Task: estimate the an optimally tuned hybrid (PBE-based) result for Zn4O3Se (space group #121).
Answer: optimally tuned αSR 36.6 % and position variance ⟨r²⟩ − ⟨r⟩² of the tuning Wannier function 2.12 Å²

Task: estimate the DFT-HSE06 result for AgTaWO6 (space group #46).
Answer: calculated VBM–CBM gap 3.83 eV